Computed values

| formula | symmetry | system | theory | remark | result | expt. |
|---|---|---|---|---|---|---|
| SnPt2Se6 | R-3 | neutral Se-on-Sn antisite, 36-atom cell | r2SCAN | - | mean density of states in a window of roughly ±0.4 eV centred on EF 0.164 states/eV per atom | - |
| TiGaCl₆ | R3 | sheet, 1 layer | PBEsol | doubtful: it includes the strain energy of another functional's geometry | formation energy per atom -1.42 eV/atom | - |
| vacancy-ordered double perovskite Rb2SnCl6 | Fm-3m | - | PBEsol | - | ⟨ε∞⟩ 2.977; orientationally averaged refractive index in the long-wavelength limit 1.725; ne − no 0.000 | refractive index = 1.658 (at 589 nm) |
| In₂GaAlSb₄ | P3m1 | Zn_In (site 1 of 2), under -2.4% of biaxial strain in the (0001) plane (on the ordered crystal's own axes), 1 in 8 | PBE | - | calculated occupied-unoccupied gap 0.000 eV | - |
| (11-20)-oriented Al₂PAs surface | R3m | 9.9 Å film | HSEsol | - | ionization potential (IP) 5.99 eV | - |
| (010)-oriented HfSnO₄ surface | Cmmm | 13.6 Å film | HSE06@PBE | - | calculated energy gap 3.66 eV | - |
| Pb5S4Se | R-3m | - | MS2 | doubtful | mh* (harmonic average over directions) 0.115 m0 | - |
| Nb₄CN₃ | Pm-3m | - | PBEsol | - | mean density of states in a window of roughly ±0.4 eV centred on EF 0.473 states/eV per atom | - |
| (11-20)-oriented CdHgZnS₃ surface | P3m1 | 4.0 Å film | HSE06@PBE | - | calculated energy gap 2.91 eV | - |
| orthorhombic BaTiO₃ | - | neutral V_O (next to 1 Ti), 30-atom cell | PBE | doubtful: the moment doesn't fit the electron count, so bands are partly filled on this k-mesh | total magnetization of the cell 1.002 Bohr magnetons; largest local magnetic moment (spin contribution) 0.099 Bohr magnetons | - |
| SnSi₄C₅ | R3m | B_C (site 2 of 5), 1 in 15 | PBE | - | lattice parameter a 3.203 Å; unit-cell parameter c 39.76 Å; avg. dopant–NN distance (4 neighbors) 1.978 Å; change in cell volume per atom 1.423 % | - |
| TaWMo | Fmm2 | (110) surface, 5.3 Å film | RPBE | doubtful: it includes the strain energy of another functional's geometry | surface energy γ 3.12 J m⁻² | - |
| (110)-oriented TiTaGe₂Si₂ surface | F222 | 8.4 Å film | PBEsol | - | mean density of states in a window of roughly ±0.2 eV centred on EF 0.618 states/eV per atom | - |
| GaS | R-3m | sheet, 1 layer | PBE+D4 | - | conduction band minimum below the vacuum level 3.74 eV | - |
| (0001)-oriented hexagonal LaCl₃ surface | - | 6.6 Å film | r2SCAN | - | ionization potential (IP) 7.17 eV | - |
| NiAs-type CrTe | - | - | PBE | - | magnetization M 1.75 μ_B/atom | saturation moment per atom = 1.23 μB (B8_1 (NiAs type), given as 2S) |
| TiPtSe₂Te₂ | Pm | sheet, 1 layer | r2SCAN+D3(BJ) | - | formation energy per atom -0.59 eV/atom | - |
| cubic Laves phase LaNi₂ | - | Zn_Ni, 1 in 16 | PBE | doubtful | ΔE_sub 0.28 eV | - |
| willemite-II Si₃N₄ | - | - | r2SCAN | - | calculated widest band gap in the vicinity of the Fermi level 4.733 eV; calculated occupied-unoccupied gap 4.733 eV | Si3N4 (amorphous): band gap = 5.0 eV (298 K) |
| InScN2 | Cm | neutral N interstitial, 36-atom cell | r2SCAN | - | maximum displacement of a host atom from its unrelaxed position 0.482 Å | - |
| (0001)-oriented alpha-quartz GeO₂ surface | P3₁21 | 7.5 Å film | LDA | doubtful | minimum interatomic distance 1.718 Å | - |
| 3R-MoS2 | R3m | sheet, 2 layers | PBE+D3(BJ) | doubtful | conduction band minimum below the vacuum level 4.19 eV | MoS2 (P63/mmc): electron affinity = 4 eV |
| fluorite-type AuGa₂ | - | neutral Ga_Au, 24-atom cell, Ga-rich | PBEsol | - | defect formation energy 0.00 eV | - |
| Ir₂Co₃ | C2/m | - | PBEsol | - | lattice parameter a 4.524 Å; unit cell dimension b 2.616 Å; unit-cell parameter c 10.38 Å; density ρ 15.34 g cm⁻³; mean nearest-neighbour (NN) spacing 2.504 Å; mean nearest-neighbour (NN) distance of iridium for a coordination number of 12 2.598 Å | - |
| Sn₂Ge₂S₄Te₃Se | - | sheet | PBEsol | - | mean density of states in a window of roughly ±0.4 eV centred on EF 0.419 states/eV per atom | - |
| (110)-oriented zinc-blende BP surface | F-43m | 6.4 Å film | PBEsol+D3 | - | ionization potential (IP) 5.76 eV | - |
| (001)-oriented NaLuO₂ surface | I4₁/amd | 7.5 Å film | vdW-DF-C09 | - | ionization potential (IP) 4.21 eV | - |
| Zr₂Se₃S | - | sheet | GFN1-xTB (tight binding) | - | electron effective mass m* 1.46 m0 | - |
| NaGa₄ | - | (100) film, about 8 Å thick, with In for the outermost Ga | optB88-vdW | - | calculated energy gap 0.00 eV | - |
| C40 NbSi2 | P6422 | (0001) surface, 11.0 Å film | LDA | doubtful: it includes the strain energy of another functional's geometry | surface energy γ 2.64 J m⁻² | - |
| (111)-oriented face-centered cubic Ba surface | - | 7.1 Å film | r2SCAN | - | mean nearest-neighbour (NN) spacing 4.397 Å; slab thickness between the outermost nuclei 3.521 Å; minimum interatomic distance 4.397 Å | - |
| (11-20)-oriented In₂GaP₂Sb surface | P3m1 | 8.5 Å film | r2SCAN | doubtful: it includes the strain energy of another functional's geometry | surface energy γ 0.44 J m⁻² | - |